Simulation summary

Task: estimate the r2SCAN meta-GGA result for tetragonal YIr2Ga2 (P4/nmm, tetragonal).
Answer: E_form -0.8 eV/atom

Q: What does r²SCAN+rVV10 give for tetragonal ordered BeTe0.5Se0.5 (I-42d, tetragonal)?
A: The E_form is -0.7 eV/atom.

Q: What does r2SCAN meta-GGA give for hexagonal Ba2NiSi3 (P-62m, hexagonal)?
A: The E_form is -0.6 eV/atom.

Q: What does r2SCAN meta-GGA give for triclinic Pd7Au4Cd (P-1, triclinic)?
A: The E_form is -0.2 eV/atom.

Q: What does r2SCAN meta-GGA give for AuScSe2 (R-3m)?
A: The E_form is -1.2 eV/atom.

Task: estimate the r2SCAN meta-GGA result for orthorhombic Sr2CuGa (Amm2, orthorhombic).
Answer: E_form -0.2 eV/atom

Q: What does r2SCAN meta-GGA give for monoclinic CuSi2P3 (Cc, monoclinic)?
A: The E_form is -0.3 eV/atom.

Task: estimate the r²SCAN+rVV10 result for Be4Se3S (P-4m2).
Answer: E_form -1.0 eV/atom

Q: What does r2SCAN meta-GGA give for orthorhombic La2Rh4Zn3 (Cmce, orthorhombic)?
A: The E_form is -0.6 eV/atom.

Task: estimate the r²SCAN+rVV10 result for orthorhombic MgGa2SnN4 (Pmn21, orthorhombic).
Answer: E_form -0.6 eV/atom

Task: estimate the r2SCAN meta-GGA result for orthorhombic tantalum oxyphosphate (TaO(PO4)) (Pnma, orthorhombic).
Answer: E_form -2.8 eV/atom

Q: What does r2SCAN meta-GGA give for orthorhombic Gd4Te7 (Pban, orthorhombic)?
A: The E_form is -1.5 eV/atom.

Task: estimate the HSE06 hybrid DFT result for tetragonal MgBeGe2P4 (I-4, tetragonal).
Answer: E_form -0.3 eV/atom

Task: estimate the r2SCAN meta-GGA result for Ba3AlO5 (Pnma).
Answer: E_form -2.9 eV/atom

Task: estimate the r²SCAN+rVV10 result for KLiHgTe2 (I-4m2).
Answer: E_form -0.9 eV/atom

Q: What does r²SCANh give for tetragonal MgCdSi2P4 (I-4, tetragonal)?
A: The E_form is -0.4 eV/atom.

Task: estimate the r2SCAN meta-GGA result for Gd5Mo2O12 (C2/m).
Answer: E_form -3.3 eV/atom

Q: What does r2SCAN meta-GGA give for cubic Zr4Zn2O (Fd-3m, cubic)?
A: The E_form is -1.1 eV/atom.

Task: estimate the r2SCAN meta-GGA result for monoclinic Li2Mg3Ti6O16 (P21, monoclinic).
Answer: E_form -3.2 eV/atom

Task: estimate the r²SCAN+rVV10 result for trigonal lithium zirconium chloride (Li2ZrCl6) (P-31m, trigonal).
Answer: E_form -2.2 eV/atom

Task: estimate the r²SCAN+rVV10 result for monoclinic La3SnTe2 (C2/c, monoclinic).
Answer: E_form -1.6 eV/atom

Task: estimate the r²SCAN+U result for monoclinic Cu2ScO4 (C2/c, monoclinic).
Answer: E_form -1.8 eV/atom

In experiments on MoOBr3 (phase not stated), the formation enthalpy is -464 kJ/mol.
Q: What does r²SCAN+U+rVV10 give for monoclinic molybdenum oxytribromide (MoOBr3) (P21/c, monoclinic)?
A: The E_form is -1.0 eV/atom.

Q: What does r2SCAN meta-GGA give for trigonal Ti3NbIn2N2 (P3m1, trigonal)?
A: The E_form is -1.1 eV/atom.